First-principles data

Q: What does RPBE at r2SCAN's lattice give for N on O's site next to Y on Zr's site in HfZrO4 [Pc] (polar orthorhombic phase, Hf and Zr in alternate (001) planes, charge +1, at a 3-fold site of O, C1 symmetry)?
A: The bond length N-O (at the defect) is 1.387 Å.